Formula, Symmetry, Case, Theory, Remark, Result
ZrIr2Ni, P4/mmm, "Fe substituting for Ni, 1 in 8", DFT-r2SCAN, doubtful, substitutional energy 0.25 eV
Ba2Pt5Ga4, Fmmm, "Cd substituting for Ga, 1 in 12", DFT-r2SCAN, -, "unit-cell parameter a 5.800 Å; b 10.27 Å; unit cell dimension c 15.39 Å; ⟨dNN⟩ (dopant site, 5-fold coordination) 2.735 Å; relative change in mean atomic volume 0.883 %"